Computed values

## monoclinic Sc6P3TeSe2 (C2/m, no. 12)
r²SCAN results
calculated band gap Eg: 0.00 eV